DFT results

Task: estimate the r2SCAN result for EuBO3 (europium(III) borate) (space group P21/m).
Answer: enthalpy of formation -2.97 eV atom⁻¹

Q: What does r2SCAN give for Co15Ni3Pb (space group P-3) (remark: the magnetic order is undecided)?
A: The largest local moment is 1.99 μB, the μ_0M_s is 1.49 T, the magnitude of the spin polarization at the Fermi level is 64 % and the energy change from FM to the most stable non-FM ordering is 0.0 meV per magnetic atom.

Task: estimate the r2SCAN result for a (01-12)-oriented LaLu(CN2)3 surface (space group R3c).
Answer: γ_surf 0.51 J m⁻²

Task: estimate the r2SCAN result for PtS (platinous sulfide) (space group P42/m).
Answer: mass density 10.96 g/cm³, E_hull (compound itself excluded from the hull) 36 meV per atom and E_coh per atom 4.83 eV atom⁻¹
Measurements on PtS (P42/mmc) find a density of 10.25 g/cm³ and a cohesive energy of 921 kJ/mol, or 4.77 eV per atom (heats of formation).

Task: estimate the r2SCAN+U result for NiPtO3 (space group P21/c).
Answer: theoretical bandgap energy 1.94 eV

Q: What does the study of a defect (r2SCAN+rVV10, against HSE06's band edges) give for a C substitutional on N (CN) in Zn(N3)2 (zinc diazide) (space group P21/c)?
A: The formation energy of the defect with the Fermi level at mid-gap, under growth conditions that favour it is 0.16 eV.

Task: estimate the r2SCAN result for Mg2Zn5AlOF15 (space group Pmm2).
Answer: self-trapped hole (STH) binding energy 1.61 eV and STH level depth 3.23 eV

Q: What does r2SCAN give for ScVC2 (space group P63/mmc)?
A: The enthalpy of formation is -0.65 eV atom⁻¹.

Task: estimate the a hydrogen-like model (on r2SCAN's band mass) result for a vacant P site (VP) in AgGeSiP3 (space group Cm) (remark: a hydrogen-like estimate).
Answer: EA − E_VBM of the defect (HSE06) 0.04 eV and energy distance from the anion vacancy's deepest charge transition level to the closer band edge with the HSE06 hybrid functional 0.04 eV

Task: estimate the r2SCAN result for a (11-2)-oriented Ba12Zn11PdZr2S28 surface (space group Cm).
Answer: γ_surf 0.49 J m⁻²

Task: estimate the HSE06, as a correction to r2SCAN+rVV10 result for the (0001) surface of Tl2YSb4O12Cl (space group R-3) (against: water).
Answer: ionisation energy calculated with HSE06 6.49 eV and EA (HSE06) 4.25 eV

Task: estimate the r2SCAN result for NiAs-type magnesium selenide.
Answer: magnetic moment 0.00 Bohr magnetons per atom

Q: What does r2SCAN give for Mo5OsSi12 (space group C2/m)?
A: The compression modulus is 222 GPa.

Q: What does RPBE give for a (31-1)-oriented Zr2Tc2C3 surface (space group C2/m) (remark: on (31−1), nearest to Tc)?
A: The RPBE energy barrier for dissociative chemisorption of CO(g) is 0.02 eV.

Task: estimate the r2SCAN result for U3Au3Sn4 (space group I-43d).
Answer: enthalpy of formation -0.41 eV atom⁻¹

Q: What does the study of adsorption in HSE06+D4 (starting from r2SCAN's structures) give for the (01-12) surface of Sc3Hf4TaN8 (space group R-3m)?
A: The energy change on nitrogen adsorption using the HSE06 hybrid functional with Grimme's D4 dispersion is -0.24 eV.

Task: estimate the r2SCAN result for BaLa2O4 (space group Pnma).
Answer: V/N 17.9 Å3/atom

Q: What does r2SCAN give for a (3-1-21)-oriented Hf6Rh7As3Te4 surface (space group R3) (remark: may be polar)?
A: The γ_surf is 1.50 J m⁻².

Task: estimate the r2SCAN result for Ti7In2Ga2B8 (space group Pmn21).
Answer: surface energy for the energetically favored orientation and termination 0.62 J m⁻² and work function ϕ of the energetically favoured termination of the easiest-to-form crystal face 4.15 eV

Q: What does r2SCAN give for Na7O2(PO4) (space group Pna21)?
A: The enthalpy of formation is -1.89 eV atom⁻¹.

Task: estimate the r2SCAN result for TaV2Au2C2 (space group P63/mmc).
Answer: largest local moment 0.58 μB, μ_0M_s 0.00 T, magnitude of the spin polarization at the Fermi level 0.00 % and energy change from FM to the most stable non-FM ordering -6.7 meV per magnetic atom

Q: What does HSE06+D3 give for SnI4 (stannic iodide) (space group Pa-3)?
A: The enthalpy of formation is -0.40 eV atom⁻¹.
As measured, it has a formation enthalpy of -214.3 kJ/mol (298 K).

Task: estimate the r2SCAN result for HfNb4Si2Sb (space group C2/m).
Answer: enthalpy of formation -0.67 eV atom⁻¹

Q: What does r2SCAN give for Zr4Ni5Sn4 (space group P-43m)?
A: The enthalpy of formation is -0.64 eV atom⁻¹.

Task: estimate the r2SCAN result for the (331) surface of Ce2Rh2O7 (space group Fd-3m) (remark: may be polar).
Answer: γ_surf 1.19 J m⁻²

Task: estimate the r2SCAN result for Zn12As7Te2 (space group C2/m).
Answer: enthalpy of formation -0.22 eV atom⁻¹

Task: estimate the HSEsol result for Ca2Bi3SbO12 (space group P312).
Answer: V/N 14.0 Å3/atom

Task: estimate the r2SCAN result for BaHfP2 (space group R-3m).
Answer: mass density 6.39 g/cm³, E_hull (compound itself excluded from the hull) 20 meV per atom, E_coh per atom 5.14 eV atom⁻¹ and total density of states (TDOS) at EF 0.12 per eV per atom

Task: estimate the r2SCAN+U result for Na2Ca6Mn8H3Si15BO45 (space group P1).
Answer: magnetic moment 0.00 Bohr magnetons per atom

Q: What does HSE06 give for Ag3NbTe4 (space group P-43m)?
A: The theoretical bandgap energy is 1.64 eV.

Task: estimate the a learned potential, on a structure that the potential relaxed and DFT didn't result for Hf2Nb3CuSi3 (space group Pnma).
Answer: equilibrium volume V0 from ML force field relaxation only (no DFT relaxation) 16.36 Å3/atom, MLIP formation energy (MLIP-relaxed structure, no DFT relaxation) -0.652 eV atom⁻¹ and MLIP energy above competing phases (MLIP-relaxed structure, no DFT relaxation) 47 meV per atom

Q: What does r2SCAN give for Li3As4O12 (space group P-1)?
A: The theoretical bandgap energy is 0.83 eV.